Formula; System; Functional; Remark; e²qQ/h for ¹¹B [MHz]; Asymmetry parameter of the electric-field-gradient (EFG) tensor; Integrated spin magnetization in the atom's Voronoi volume [electrons]; s-orbital spin population in the atom's PAW sphere [electrons]; p contribution to the site's PAW-sphere spin magnetisation [electrons]
hexagonal BN; (Be_{B} + Va_{N}) complex, at the measured lattice, charge +1, spin 1/2, about Cs symmetry, nucleus: B with 3 N at 1.43 to 1.48 Å, 2.39 Å from the atom with the most spin, mean of 2 alike; HSE; this charge is never the stable one; 3.58; 0.34; 0.012; 0.003; 0.009